DFT results

According to HSE, Br1 I12 Li1 Ni6 (space group R-3, no. 148) has a theoretical band gap Eg of 2.02 eV.
At the r²SCAN level, Al17 Mn7 O32 (space group P-43m, no. 215) shows a rigidity modulus of 81 GPa and a Young's modulus E of 214 GPa.
According to r²SCAN, Ge1 Ni2 Sb1 (space group P-6m2, no. 187) has a rigidity modulus of 54 GPa and a Young's modulus E of 144 GPa.
According to r2SCAN+rVV10, Hf1 Pt2 S4(001) (space group C2/m, no. 12) has an ionization potential of 6.37 eV.
According to r²SCAN, Cu3 P8 Zr6 (space group P-6m2, no. 187) has a V/N of 17.7 Å³/atom.
According to r²SCAN, PbZrO3 (lead(II) zirconate) (space group P21/c, no. 14) has a magnetization M of 0.00 Bohr magnetons per atom.
At the r²SCAN level, monoclinic monocalcium gallate(111) shows a surface energy per unit area of 1.26 J m⁻².
According to HSE, Sn3O4 (tritin tetraoxide) (space group P21/c, no. 14) has a theoretical lowest direct bandgap of 2.82 eV and a theoretical density of 5.91 g/cc.
According to r²SCAN, C8 Hf6 In5 O4 Sc13 Sr4 (space group I4/mmm, no. 139) has a theoretical band gap Eg of 0.00 eV.
According to GGA-PBEsol, Cs2 Ge4 O15 Rb2 Ta2 (space group C2, no. 5) has a bulk modulus of 47 GPa.
According to r²SCAN, C2 V1 W1 (space group P63/mmc, no. 194) has a magnetization M of 0.00 Bohr magnetons per atom.
According to HSE, h-BN (space group P63/mmc) has a theoretical band gap Eg of 5.52 eV. Measurements on BN (P63/mmc) find a band gap of 6.4 eV (hexagonal, approximate).
According to r²SCAN, CaTiAl4 (space group P4/nmm) has a magnetization M of 0.00 Bohr magnetons per atom.
At the r2SCAN+U level, the (110) surface of orthorhombic WO2 (space group Pnma) shows a surface energy per unit area of 1.67 J m⁻².
At the RPBE level, the (001) surface of K2OsO4 (potassium osmate(VI)) (space group I4/mmm, no. 139) (remark: on (001), next to K and O) shows a DFT-RPBE H2 dissociation barrier starting from the gas-phase molecule of 1.36 eV and a transition-state energy ETS for dissociative adsorption of H2 with the RPBE functional of 1.36 eV.
According to r²SCAN, As2 Os1 Se1 (space group P21/c, no. 14) (temperature: 300, doping: 20) has a theoretical bandgap including spin-orbit coupling (negative if the bands overlap) of 0.11 eV.
At the r2SCAN+rVV10 level, the (001) surface of ThTe3 (thorium tritelluride) (space group P21/m, no. 11) shows a surface energy per unit area of 0.15 J m⁻².
At the GW (G0W0@r2SCAN) level, F1 Nb1 O3 Sn1 (space group Pna21, no. 33) (start: r²SCAN) shows a theoretical band gap Eg of 3.98 eV.
At the HSE level, Y7CmSi8O28 (space group P1, no. 1) shows a theoretical band gap Eg of 6.41 eV.
According to r²SCAN, Nb3 O6 Ta1 (space group R-3, no. 148) has a formation energy per atom of -2.64 eV atom⁻¹.
According to r²SCAN, Mg3InGaO6 (space group R3m) has a magnetization M of 0.00 Bohr magnetons per atom.
According to r²SCAN, Au6 Ga1 In17 Ni3 (space group P31m, no. 157) has a theoretical band gap Eg of 0.00 eV.
According to r2SCANh, Ru2Ta3O10 (space group P42/mnm) has a formation energy per atom of -2.46 eV atom⁻¹.
According to r2SCAN+rVV10, C3 Te2 Tm6 (space group C2/m, no. 12) has a V/N of 21.9 Å³/atom.